Calculated properties

r2SCAN+U predicts that anatase titania has a net magnetic moment of 0.0 μB/atom.